First-principles data

- PbBr2 (R-3m): vdW-DF-cx theoretical density 5.74 g/cm^3, decomposition energy ΔEd (compound minus competing phases) 31 meV per atom; vs experiment: PbBr2 (Pnma): density = 6.667 g/cm³
- LiMnFeO4 (Imma): r²SCAN+rVV10 formation enthalpy -2.01 eV atom⁻¹
- NBrCl4 (R3m): optB86b-vdW formation enthalpy 0.12 eV atom⁻¹
- NaMoS₂ (P-1), gap: HSE06, wavelength: 589, thickness: 500: r²SCAN with independent particles and HSE06's gap, at 589 nm refractive index n (λ = 589 nm) 4.29, Δn at 589 nm 2.340